a 4-atom Nb cluster on β-Si3N4(10-10) with 4.5 NH2 and 4.5 NH per nm², lowest form found, unreacted with the surface; r2SCAN+rVV10 (remark: this method missed its lab check; may include a change of the surface itself; rests on an intact structure that is metastable against reacting with the surface); E_(N−1) + E1 − EN (adsorbed clusters and isolated adatom): 2.78 eV